Calculated properties

When Fe5Pd in P-3m1, No. 164 is calculated with BLYP, the net spin moment is 2.22 Bohr magnetons per atom.
We ran DFT-PBEsol on Rb2TlAs in Amm2, No. 38 (remark: doubtful: the gap is so narrow that the bands may be inverted) and found that its hole effective mass (harmonic mean over directions) is 0.521 m_e.
When FeNi6Ge in P4/mmm, No. 123 is calculated with DFT-PBEsol, the calculated band gap is 0.00 eV.
When Ba2ZnF6 in I4/mmm, No. 139 is calculated with DFT-HSE06, the cell length a is 4.137 Å, the unit cell dimension c is 16.21 Å, the ρ is 5.434 g/cm3, the average distance from each atom to its closest neighbor is 2.270 Å, the minimum first-shell distance around Zn is 1.959 Å and the d_max from Zn to its first coordination shell is 2.069 Å.
When Li5Ge in R32, No. 155 is calculated with DFT-r2SCAN, the density of states within about 0.2 eV of the Fermi energy is 0.314 states/eV per atom.
When CuGaSnSe4 in I-4, No. 82 is calculated with DFT-HSE06, the cell volume per atom is 25.4 Å^3/atom.
We ran DFT-PBEsol on Ti3V3MoCo in Fmm2, No. 42 and found that its density of states within about 0.4 eV of the Fermi energy is 1.237 states/eV per atom, its max. Γ phonon freq. (computed cell) is 332.8 1/cm and its relative energy vs. R-3 ordering is 6.538 meV atom⁻¹.
When Al8PAs3Sb4 in C2 is calculated with mBJ+SOC (remark: doubtful), the conduction-band effective mass is 0.39 m_e.
We ran DFT-HSE06 on BaIrGe in P4/nmm and found that its density of states within about 0.2 eV of the Fermi energy is 0.549 states/eV per atom.
When Pd5Pt in P-62m, No. 189 is calculated with DFT (LDA), the density of states within about 0.2 eV of the Fermi energy is 2.212 states/eV per atom.
When magnesium germanium phosphide (MgGeP2) in Fdd2, No. 43 is calculated with DFT-r2SCAN, the cell volume per atom is 22.0 Å^3/atom.
When chalcopyrite silver gallium telluride is calculated with PET-MAD-S 1.6 (machine-learned potential), the ΔE_f is -0.35 eV per atom. Experiment gives AgGaTe2 (I-42d) a formation enthalpy of -140.2 kJ/mol, or -0.3633 eV/atom.